Formula & Space group & Case & Functional & Result \\
\hline
La4Au3Pb & Pmm2, #25 & - & r2SCAN & lattice parameter a 4.255 Å; unit cell dimension b 4.754 Å; cell length c 11.63 Å; ρ 9.559 g/cc; mean NN distance 3.144 Å; average distance from Au to its 9 nearest neighbors 3.225 Å \\
K3LaF6 & C2/m, #12 & (010) surface, film thickness 13.3 Å & HSE06 & surface energy per unit area 0.24 J/m² \\
W4AlSe8 & F-43m, #216 & (001) surface, film thickness 15.2 Å & HSE06 & near-Fermi-level density of states (DOS, window half-width ≈ 0.2 eV) 0.328 states/eV per atom \\
ordered MgAl1.5Ga0.5O4 & Cm, #8 & - & r2SCAN & average distance from Al to its 4 nearest neighbors 1.877 Å; average distance from Ga to its 4 nearest neighbors 1.957 Å \\
TaNi3 & R-3m & (0001) surface, 6.4 Å film & r2SCAN & near-Fermi-level density of states (DOS, window half-width ≈ 0.2 eV) 0.641 states/eV per atom \\
Pd3Al & P4/mbm, #127 & neutral Al-site vacancy, 32-atom host supercell & r2SCAN & avg. 1NN radial relaxation around the defect (+ outward, − inward) -0.030 Å; largest host-atom relaxation distance 0.108 Å \\
HfNi2As2 & P-3m1 & neutral Hf-on-Ni antisite, 30-atom cell, from the pure elements & r2SCAN & formation energy E_f 0.03 eV \\
YScAgZn & F-43m & Hg substituting for Zn, 1 in 8 & PBEsol & near-Fermi-level density of states (DOS, window half-width ≈ 0.4 eV) 0.958 states/eV per atom \\